Calculated properties

Crystal	Space group	Functional	ε_∞	Frequency of the softest optical mode at the Brillouin-zone center [cm⁻¹]	Highest optical phonon frequency for q → 0 including the nonanalytic term [cm⁻¹]
CaAl2As2O7	R32	DFT-HSE06	2.91	57	1080